crystal; symmetry; system; functional; shortest distance from Nb to the nearest Nb [Å]; shortest distance from Nb to the nearest Mo [Å]; shortest distance from Mo to the nearest Mo [Å]
Mo (molybdenum); Im-3m; random substitution of molybdenum by niobium, 12.0 for every 100 atomic sites of the perfect crystal; PBEsol; 2.73; 2.68; 2.66